Computed values

compound & space group & system & theory & ML-potential energy change for the most favourable interchange of two atoms (ML-relaxed cells, not DFT-relaxed) [eV] & E(lowest other ordering) − E(crystal) from an ML potential (ML-relaxed cells without DFT relaxation, smallest cells only unless clearly negative in another) [meV per atom] \\
\hline
L21 InZrPd$_{2}$ & - & pair: In Zr & a learned potential & 1.75 & 72 \\
Ta9VO25 & I-4 & pair: Ta V & a learned potential & 1.41 & 39 \\
Sc$_{4}$SbTe$_{3}$ & P6$_{3}$/mmc & pair: Sb Te & a learned potential & -0.02 & 9 \\
L11 AgSbTe$_{2}$ & - & pair: Ag Sb & a learned potential & 0.26 & 12 \\
CuZn2AlSe4 & I-42m & pair: Cu Zn & a learned potential & 0.32 & 3 \\
MgSnSb2 & I-42d & pair: Mg Sn & a learned potential & 0.70 & 22 \\